Calculated properties

Within r2SCAN+rVV10, the (101̄0) surface plane of hexagonal Nb-V-Fe compound Nb₂V₃Fe (P6₃/mmc, #194) (8.6 Å thick film) is found to have a work function of 4.31 eV.